Relaxed structures from a DFT study of these cases:
- the reaction Li* + F* + Hacnac(g) → Li(acnac)* + HF(g) (acnac = 4-iminopent-2-en-2-olate) at a top Li atom (originally bonded to 5 F) on LiF(100)
- the reaction Li(acnac)* → Li vacancy + Li(acnac)(g) (acnac = 4-iminopent-2-en-2-olate) at a top Li atom (originally bonded to 5 F) on LiF(100)
- the reaction Li* + F* → Li vacancy + LiF(g) at a top Li atom (originally bonded to 5 F) on LiF(100)
- the reaction Li* + F* + Hacnac(g) → Li vacancy + Li(acnac)(g) + HF(g) (acnac = 4-iminopent-2-en-2-olate) at a top Li atom (originally bonded to 5 F) on LiF(100)
- the etch reaction LiF(s) + Hacnac(g) → Li(acnac)(g) + HF(g) (acnac = 4-iminopent-2-en-2-olate) of bulk LiF (Fm-3m)
- a top Li atom (originally bonded to 5 F) carrying 1 acnac (the surface has 1 F fewer; acnac = 4-iminopent-2-en-2-olate) on LiF(100)

They can include metastable forms and reference structures, such as a clean host or a free molecule. Learned potentials proposed many of the starting structures, and made any amorphous part.

A slab (C5F74H8Li75NO), relaxed in r2SCAN+rVV10 with the first 60 atoms held:
164
Lattice="11.5842 0 0 -5.4514 10.2214 0 0 0 27.5" pbc="T T F"
F 0 0 6
F 2.726 0.682 6
F 5.452 1.363 6
F 8.177 2.044 6
F -0.681 2.726 6
F 2.045 3.407 6
F 4.77 4.088 6
F 7.496 4.77 6
F -1.363 5.451 6
F 1.363 6.133 6
F 4.089 6.814 6
F 6.814 7.496 6
F -2.044 8.177 6
F 0.682 8.859 6
F 3.407 9.54 6
Li 7.155 0.34 6.057
Li 9.881 1.022 6.057
Li 1.022 1.703 6.057
Li 3.748 2.385 6.057
Li 6.473 3.066 6.057
Li 9.199 3.748 6.058
Li 0.341 4.429 6.057
Li 3.066 5.111 6.057
Li 5.792 5.792 6.057
Li -3.066 6.473 6.057
Li -0.341 7.155 6.058
Li 2.385 7.836 6.057
Li 5.111 8.518 6.057
Li -3.748 9.199 6.057
Li -1.022 9.881 6.058
Li 0 0 7.998
F 7.155 0.341 8.009
Li 2.725 0.681 7.998
F 9.881 1.022 8.008
Li 5.451 1.363 7.999
F 1.023 1.704 8.008
Li 8.177 2.044 7.998
F 3.748 2.385 8.009
Li -0.682 2.725 7.998
F 6.474 3.067 8.008
Li 2.044 3.407 7.998
F 9.2 3.748 8.008
Li 4.77 4.088 7.998
F 0.341 4.429 8.008
Li 7.495 4.77 7.998
F 3.067 5.111 8.009
Li -1.363 5.451 7.998
F 5.793 5.792 8.008
Li 1.363 6.133 7.998
F -3.066 6.474 8.008
Li 4.088 6.814 7.998
F -0.34 7.155 8.008
Li 6.814 7.495 7.998
F 2.385 7.837 8.009
Li -2.045 8.177 7.998
F 5.111 8.518 8.008
Li 0.681 8.858 7.998
F -3.747 9.199 8.008
Li 3.407 9.54 7.998
F -1.022 9.881 8.008
Li 7.156 0.345 9.995
F 2.722 0.684 9.993
Li 9.882 1.023 9.996
F 5.45 1.363 9.991
Li 1.024 1.702 9.998
F 8.178 2.041 9.99
Li 3.751 2.389 10.001
F -0.675 2.722 9.988
Li 6.469 3.07 9.998
F 2.049 3.416 10.003
Li 9.198 3.749 9.994
F 4.764 4.096 9.997
Li 0.341 4.429 9.996
F 7.492 4.772 9.993
Li 3.064 5.098 9.988
F -1.359 5.453 9.99
Li 5.805 5.785 9.991
F 1.374 6.134 10.001
Li -3.072 6.476 9.998
F 4.085 6.817 9.969
Li -0.343 7.152 9.995
F 6.805 7.498 9.996
Li 2.378 7.841 9.986
F -2.045 8.179 9.991
Li 5.121 8.525 9.987
F 0.689 8.854 9.999
Li -3.75 9.195 10.002
F 3.411 9.53 10.001
Li -1.027 9.884 9.994
F 6.128 10.214 10.002
Li 4.114 6.799 11.843
F 7.156 0.336 11.969
Li 2.722 0.684 11.991
F 9.887 1.016 11.975
Li 5.446 1.374 11.987
F 1.023 1.704 11.983
Li 8.176 2.052 11.982
F 3.741 2.391 11.98
Li -0.675 2.722 11.981
F 6.471 3.063 11.97
Li 2.052 3.41 12.004
F 9.216 3.738 11.955
Li 4.784 4.122 12.035
F 0.349 4.427 11.975
Li 7.467 4.786 12.002
F 3.087 5.153 12.035
Li -1.371 5.448 11.981
F 5.757 5.813 11.979
Li 1.369 6.127 12.005
F -3.065 6.478 11.97
F -0.336 7.157 11.969
Li 6.792 7.467 12.037
F 2.425 7.812 12.02
Li -2.057 8.177 11.985
F 5.084 8.481 12.034
Li 0.674 8.863 11.984
F -3.756 9.203 11.98
Li 3.416 9.537 12.005
F -1.027 9.884 11.97
Li 6.133 10.211 12.005
Li 7.147 0.366 13.904
Li 9.877 1.037 13.922
Li 1.025 1.702 13.937
Li 3.759 2.38 13.933
Li 6.472 3.091 13.93
Li 9.205 3.746 13.895
Li 0.328 4.425 13.921
F 7.557 4.733 13.915
Li -3.088 6.464 13.93
Li -0.368 7.151 13.904
Li -3.739 9.193 13.933
Li -1.028 9.883 13.92
F 0.002 0.013 14.007
F 2.729 0.68 13.989
F 5.454 1.36 13.981
F 8.179 2.038 13.982
F -0.684 2.728 13.983
F 2.034 3.4 14.008
F 4.751 4.071 13.979
Li 3.058 5.053 14.038
F -1.356 5.453 13.983
F 1.348 6.122 13.975
F 6.821 7.522 13.977
Li 2.332 7.866 13.955
F -2.041 8.177 13.982
Li 5.157 8.553 14.039
F 0.668 8.866 13.963
F 3.41 9.559 13.975
Li 5.862 5.748 14.395
O 4.038 6.845 14.89
H 1.617 7.261 16.013
H 2.516 8.784 16.004
C 3.748 7.029 16.16
N 6.339 5.477 16.296
C 2.471 7.786 16.448
H 7.184 4.977 16.562
C 5.696 5.884 17.34
C 4.466 6.616 17.259
H 2.293 7.898 17.514
H 4.035 6.886 18.215
H 7.117 5.047 18.734
C 6.191 5.621 18.741
H 5.44 5.072 19.314
H 6.363 6.563 19.266

A slab (C5F74H8Li75NO), relaxed in r2SCAN+rVV10 with the first 60 atoms held:
164
Lattice="11.5842 0 0 -5.4514 10.2214 0 0 0 27.5" pbc="T T F"
F 0 0 6
F 2.726 0.682 6
F 5.452 1.363 6
F 8.177 2.044 6
F -0.681 2.726 6
F 2.045 3.407 6
F 4.77 4.088 6
F 7.496 4.77 6
F -1.363 5.451 6
F 1.363 6.133 6
F 4.089 6.814 6
F 6.814 7.496 6
F -2.044 8.177 6
F 0.682 8.859 6
F 3.407 9.54 6
Li 7.155 0.34 6.057
Li 9.881 1.022 6.057
Li 1.022 1.703 6.057
Li 3.748 2.385 6.057
Li 6.473 3.066 6.057
Li 9.199 3.748 6.058
Li 0.341 4.429 6.057
Li 3.066 5.111 6.057
Li 5.792 5.792 6.057
Li -3.066 6.473 6.057
Li -0.341 7.155 6.058
Li 2.385 7.836 6.057
Li 5.111 8.518 6.057
Li -3.748 9.199 6.057
Li -1.022 9.881 6.058
Li 0 0 7.998
F 7.155 0.341 8.009
Li 2.725 0.681 7.998
F 9.881 1.022 8.008
Li 5.451 1.363 7.999
F 1.023 1.704 8.008
Li 8.177 2.044 7.998
F 3.748 2.385 8.009
Li -0.682 2.725 7.998
F 6.474 3.067 8.008
Li 2.044 3.407 7.998
F 9.2 3.748 8.008
Li 4.77 4.088 7.998
F 0.341 4.429 8.008
Li 7.495 4.77 7.998
F 3.067 5.111 8.009
Li -1.363 5.451 7.998
F 5.793 5.792 8.008
Li 1.363 6.133 7.998
F -3.066 6.474 8.008
Li 4.088 6.814 7.998
F -0.34 7.155 8.008
Li 6.814 7.495 7.998
F 2.385 7.837 8.009
Li -2.045 8.177 7.998
F 5.111 8.518 8.008
Li 0.681 8.858 7.998
F -3.747 9.199 8.008
Li 3.407 9.54 7.998
F -1.022 9.881 8.008
Li 7.154 0.343 9.997
F 2.727 0.68 9.989
Li 9.878 1.024 9.994
F 5.453 1.363 9.991
Li 1.025 1.708 9.994
F 8.176 2.044 9.992
Li 3.751 2.389 9.998
F -0.683 2.726 9.989
Li 6.467 3.069 10.002
F 2.047 3.412 9.993
Li 9.199 3.749 9.996
F 4.773 4.098 9.997
Li 0.344 4.434 9.998
F 7.489 4.776 10.002
Li 3.059 5.098 9.992
F -1.363 5.452 9.992
Li 5.8 5.782 9.987
F 1.37 6.14 9.996
Li -3.064 6.474 9.997
F 4.092 6.819 9.968
Li -0.335 7.15 10.001
F 6.806 7.491 10.001
Li 2.373 7.838 9.987
F -2.043 8.176 9.992
Li 5.115 8.524 9.985
F 0.69 8.855 10.002
Li -3.744 9.198 9.994
F 3.407 9.53 10.002
Li -1.021 9.881 9.996
F 6.126 10.209 9.994
Li 4.074 6.789 11.843
Li 0.001 0.002 11.977
F 7.151 0.337 11.976
Li 2.728 0.691 11.982
F 9.878 1.018 11.969
Li 5.446 1.371 11.99
F 1.015 1.691 11.952
Li 8.174 2.049 11.984
F 3.752 2.385 11.97
Li -0.674 2.732 11.983
F 6.478 3.073 11.977
Li 2.061 3.436 12.002
F 9.199 3.748 11.975
Li 4.742 4.111 12.035
F 0.339 4.433 11.97
Li 7.489 4.77 12.002
F 3.088 5.147 11.979
Li -1.353 5.45 11.988
F 5.757 5.82 12.034
Li 1.396 6.118 12.036
F -3.067 6.469 11.977
F -0.336 7.161 11.978
Li 6.813 7.485 12.005
F 2.427 7.818 12.034
Li -2.038 8.176 11.984
F 5.086 8.477 12.019
Li 0.685 8.852 12.002
F -3.751 9.195 11.97
Li 3.399 9.534 12.003
F -1.021 9.879 11.976
Li 7.146 0.355 13.923
Li 9.874 1.048 13.904
Li 1.02 1.699 13.891
Li 3.741 2.406 13.931
Li 6.468 3.061 13.931
F 2.007 3.345 13.915
Li 9.206 3.752 13.93
Li 0.362 4.432 13.933
Li -3.049 6.472 13.923
Li -0.342 7.147 13.932
Li -3.724 9.205 13.903
Li -1.023 9.888 13.929
F 0.007 0.01 13.96
F 2.728 0.669 13.983
F 5.451 1.362 13.983
F 8.174 2.047 13.984
F -0.693 2.722 13.983
F 4.797 4.083 13.975
F 7.509 4.77 14.006
F -1.362 5.45 13.986
Li 5.829 5.745 14.038
F 1.347 6.153 13.978
F 6.836 7.494 13.973
Li 2.328 7.846 14.038
F -2.041 8.176 13.985
Li 5.141 8.571 13.952
F 0.676 8.869 14.006
F 3.395 9.56 13.974
Li 3.023 5.04 14.392
O 4.122 6.869 14.888
H 6.057 8.399 16
H 4.528 9.288 16.014
C 4.309 7.156 16.157
N 2.763 4.562 16.291
C 5.06 8.437 16.446
H 2.266 3.715 16.557
C 3.177 5.2 17.336
C 3.906 6.432 17.256
H 5.172 8.613 17.513
H 4.178 6.861 18.212
H 2.37 3.76 18.728
C 2.922 4.7 18.736
H 3.867 4.548 19.265
H 2.355 5.438 19.308

A slab (C5F74H8Li75NO), relaxed in r2SCAN+rVV10 with the first 60 atoms held:
164
Lattice="11.5842 0 0 -5.4514 10.2214 0 0 0 27.5" pbc="T T F"
F 0 0 6
F 2.726 0.682 6
F 5.452 1.363 6
F 8.177 2.044 6
F -0.681 2.726 6
F 2.045 3.407 6
F 4.77 4.088 6
F 7.496 4.77 6
F -1.363 5.451 6
F 1.363 6.133 6
F 4.089 6.814 6
F 6.814 7.496 6
F -2.044 8.177 6
F 0.682 8.859 6
F 3.407 9.54 6
Li 7.155 0.34 6.057
Li 9.881 1.022 6.057
Li 1.022 1.703 6.057
Li 3.748 2.385 6.057
Li 6.473 3.066 6.057
Li 9.199 3.748 6.058
Li 0.341 4.429 6.057
Li 3.066 5.111 6.057
Li 5.792 5.792 6.057
Li -3.066 6.473 6.057
Li -0.341 7.155 6.058
Li 2.385 7.836 6.057
Li 5.111 8.518 6.057
Li -3.748 9.199 6.057
Li -1.022 9.881 6.058
Li 0 0 7.998
F 7.155 0.341 8.009
Li 2.725 0.681 7.998
F 9.881 1.022 8.008
Li 5.451 1.363 7.999
F 1.023 1.704 8.008
Li 8.177 2.044 7.998
F 3.748 2.385 8.009
Li -0.682 2.725 7.998
F 6.474 3.067 8.008
Li 2.044 3.407 7.998
F 9.2 3.748 8.008
Li 4.77 4.088 7.998
F 0.341 4.429 8.008
Li 7.495 4.77 7.998
F 3.067 5.111 8.009
Li -1.363 5.451 7.998
F 5.793 5.792 8.008
Li 1.363 6.133 7.998
F -3.066 6.474 8.008
Li 4.088 6.814 7.998
F -0.34 7.155 8.008
Li 6.814 7.495 7.998
F 2.385 7.837 8.009
Li -2.045 8.177 7.998
F 5.111 8.518 8.008
Li 0.681 8.858 7.998
F -3.747 9.199 8.008
Li 3.407 9.54 7.998
F -1.022 9.881 8.008
Li 7.159 0.338 9.998
F 2.72 0.685 9.988
Li 9.879 1.018 10.002
F 5.451 1.367 9.989
Li 1.02 1.704 9.998
F 8.179 2.045 9.991
Li 3.748 2.384 9.995
F -0.677 2.724 9.992
Li 6.472 3.063 9.995
F 2.05 3.415 10.003
Li 9.203 3.745 9.993
F 4.767 4.099 10.001
Li 0.344 4.434 10.002
F 7.488 4.774 9.998
Li 3.056 5.104 9.988
F -1.362 5.45 9.991
Li 5.799 5.788 9.986
F 1.373 6.131 9.997
Li -3.065 6.477 9.994
F 4.093 6.812 9.969
Li -0.335 7.153 9.998
F 6.804 7.494 10
Li 2.373 7.845 9.991
F -2.048 8.176 9.989
Li 5.113 8.53 9.987
F 0.685 8.856 9.993
Li -3.747 9.2 9.996
F 3.414 9.532 9.997
Li -1.02 9.88 9.994
F 6.129 10.213 10.002
Li 4.065 6.829 11.844
F 7.159 0.344 11.969
Li 2.72 0.685 11.98
F 9.888 1.018 11.978
Li 5.453 1.354 11.983
F 1.022 1.704 11.982
Li 8.183 2.034 11.984
F 3.742 2.391 11.974
Li -0.677 2.724 11.99
F 6.473 3.071 11.969
Li 2.043 3.415 12.002
F 9.204 3.745 11.969
Li 4.76 4.091 12.004
F 0.349 4.426 11.979
Li 7.503 4.765 11.984
F 3.094 5.148 12.035
Li -1.351 5.451 11.983
F 5.752 5.816 12.021
Li 1.385 6.163 12.036
F -3.07 6.472 11.969
F -0.341 7.15 11.969
Li 6.807 7.502 12.007
F 2.421 7.815 11.98
Li -2.037 8.18 11.981
F 5.091 8.477 12.034
Li 0.71 8.841 12.002
F -3.756 9.202 11.975
Li 3.393 9.507 12.035
F -1.038 9.89 11.955
Li 6.124 10.217 12.004
Li 7.161 0.314 13.93
Li 9.868 1.031 13.933
Li 1.022 1.704 13.937
Li 3.752 2.371 13.921
Li 6.483 3.039 13.904
Li 9.204 3.747 13.921
Li 0.331 4.436 13.934
Li -3.038 6.478 13.904
Li -0.319 7.165 13.931
F 0.62 8.894 13.914
Li -3.736 9.203 13.921
Li -1.028 9.883 13.895
F 0.012 0.008 14.007
F 2.729 0.68 13.982
F 5.45 1.369 13.981
F 8.175 2.048 13.981
F -0.685 2.728 13.989
F 2.043 3.394 14.008
F 4.768 4.069 13.975
F 7.509 4.762 13.963
Li 3.021 5.074 14.038
F -1.367 5.453 13.982
Li 5.845 5.758 13.955
F 1.356 6.108 13.979
F 6.829 7.507 13.974
F -2.051 8.176 13.981
Li 5.12 8.58 14.037
F 3.428 9.561 13.977
Li 2.31 7.873 14.395
O 4.138 6.783 14.892
H 5.632 4.841 16.018
H 6.569 6.341 15.999
C 4.443 6.624 16.16
N 1.857 8.184 16.295
C 5.706 5.843 16.449
H 1.022 8.701 16.561
C 3.753 7.085 17.259
C 2.532 7.83 17.339
H 5.89 5.743 17.515
H 4.201 6.842 18.214
C 2.085 8.173 18.739
H 1.144 8.723 18.731
H 2.842 8.778 19.242
H 1.958 7.265 19.332

A molecule (C5H8LiNO), relaxed in r2SCAN+rVV10:
16
C5H8LiNO
Li 1.267 0.308 -2.297
O 1.041 -1.234 -1.492
C 0.407 -1.298 -0.391
C 0.266 -2.673 0.211
C -0.156 -0.209 0.282
C -0.126 1.149 -0.118
C -0.772 2.13 0.831
N 0.446 1.593 -1.22
H -0.286 -2.674 1.149
H 1.261 -3.093 0.377
H -0.236 -3.326 -0.505
H -0.669 -0.422 1.21
H -0.056 2.415 1.607
H -1.081 3.037 0.31
H -1.638 1.698 1.33
H 0.333 2.599 -1.283
